Computed values

Within HISS, a nitrogen self-interstitial in β-Si3N4 in P63/m (spin magnetic moments of 1 and 0 μB in charge states -2 and -3, respectively, metastable in charge state -3) (remark: one charge is never the lowest (negative U); this method missed its lab check) is found to have a transition level above valence band (-2/-3) of 4.58 eV and a transition level below conduction band (-2/-3) of 2.04 eV.